With r2SCAN, we obtain for AgZnGaAl2 in I4mm, no. 107 a DOS near EF (about ±0.2 eV) of 0.238 states/eV per atom, an unscreened plasma energy averaged over polarisation directions of 6.348 eV, an in-plane Drude plasma frequency of 7.322 eV, a Drude ħω_p (c-axis component) of 3.698 eV, an orientationally averaged ρλ figure of merit of 13.75 10⁻¹⁶ Ω m² and a basal-plane ρλ of 10.39 10⁻¹⁶ Ω m². With PBEsol, we obtain for Ti3TaN2 in Imm2, no. 44 (remark: doubtful: the average over energy may be far from the value at the Fermi level itself, and can even change the other way) a DOS near EF (about ±0.2 eV) of 0.509 states/eV per atom. Calculations on Cu5In in R32, no. 155 with r2SCAN yield a DOS near EF (about ±0.2 eV) of 0.283 states/eV per atom, an unscreened plasma energy averaged over polarisation directions of 8.002 eV, an in-plane Drude plasma frequency of 7.664 eV, a Drude ħω_p (c-axis component) of 8.640 eV, an orientationally averaged ρλ figure of merit of 8.667 10⁻¹⁶ Ω m² and a basal-plane ρλ of 9.348 10⁻¹⁶ Ω m². With PBEsol+SOC, we obtain for ordered Hf1.5Zr0.5Al in P-3m1, no. 164 (cell parameters taken from Hf3NbAl2) a DOS near EF (about ±0.2 eV) of 0.913 states/eV per atom.